Formula, Case, Method, Result
"cubic rocksalt (B1) AlN with magnesium and hafnium substituting 16.7% and 16.7% of the cations, respectively", "stress-free, one quasi-random Al32Mg8Hf8N48 cell", r²SCAN+rVV10, mean atomic charge of Al from Bader analysis 2.53 e; mean atomic charge of Hf from Bader analysis 2.39 e; mean atomic charge of Mg from Bader analysis 1.71 e; mean atomic charge of N from Bader analysis -2.37 e
"Al-doped antipolar o-ZrO₂ (Pbca), Al on 6.25% of cation sites, 1.56% compensating and 1.56% uncompensated V_O as fractions of O sites", "stress-free, one quasi-random Zr30Al2O62 cell", r²SCAN+rVV10, mean atomic charge of Al from Bader analysis 2.59 e; mean atomic charge of Zr from Bader analysis 2.64 e; mean atomic charge of O from Bader analysis -1.36 e
wurtzite AlN with Gd on 8.33% of the cation sites, "(0001) film at -2% biaxial strain, one quasi-random Al44Gd4N48 cell", r²SCAN+rVV10, mean atomic charge of Al from Bader analysis 2.50 e; mean atomic charge of Gd from Bader analysis 1.85 e; mean atomic charge of N from Bader analysis -2.44 e
Mg/Zr co-substituted wurtzite AlN with cation-site fractions of 8.33% Mg and 8.33% Zr, "stress-free, one quasi-random Al40Mg4Zr4N48 cell", r²SCAN+rVV10, mean atomic charge of Al from Bader analysis 2.50 e; mean atomic charge of Mg from Bader analysis 1.70 e; mean atomic charge of Zr from Bader analysis 2.29 e; mean atomic charge of N from Bader analysis -2.41 e
Sr/Si co-substituted wurtzite AlN with cation-site fractions of 4.17% Sr and 4.17% Si, "stress-free, one quasi-random Al44Sr2Si2N48 cell", r²SCAN+rVV10, mean atomic charge of Al from Bader analysis 2.50 e; mean atomic charge of Sr from Bader analysis 1.40 e; mean atomic charge of Si from Bader analysis 3.15 e; mean atomic charge of N from Bader analysis -2.48 e
rock salt Al0.75Sc0.25N with compensating vacancies on 4.17% of the cation sites and compensating vacancies on 4.17% of the N sites, "stress-free, one quasi-random Al34Sc12N46 cell", r²SCAN+rVV10, mean atomic charge of Al from Bader analysis 2.52 e; mean atomic charge of Sc from Bader analysis 1.89 e; mean atomic charge of N from Bader analysis -2.35 e
Ca/Zr co-substituted wurtzite AlN with cation-site fractions of 8.33% Ca and 8.33% Zr, "(0001) film at +3% biaxial strain, one quasi-random Al40Ca4Zr4N48 cell", r²SCAN+rVV10, mean atomic charge of Al from Bader analysis 2.49 e; mean atomic charge of Ca from Bader analysis 1.45 e; mean atomic charge of Zr from Bader analysis 2.31 e; mean atomic charge of N from Bader analysis -2.39 e
"m-phase HfO₂ (P21/c), Al dopant at 6.25% of cation sites, O vacancies at 1.56% (charge-compensating) and 1.56% (uncompensated) of O sites", "stress-free, one quasi-random Hf30Al2O62 cell", r²SCAN+rVV10, mean atomic charge of Al from Bader analysis 2.59 e; mean atomic charge of Hf from Bader analysis 2.68 e; mean atomic charge of O from Bader analysis -1.38 e